Simulation summary

Formula  Space group  Case  Functional  Density of states within about 0.2 eV of the Fermi level [states/eV per atom]
hexagonal Au2Ge3  #194  -  DFT (LDA)  0.438
tetragonal Ir3Au  #139  in the Ir3Rh lattice  rMS-RPBEl  0.974